First-principles data

1. CaO in I4/m, (210) surface plane: DFT-r2SCAN surface energy 0.68 J/m2 [expt.: CaO (Fm-3m): mean surface energy = 1.37 J/m² (powder, 296 K, surface enthalpy from heat of solution, heat of dissolution)]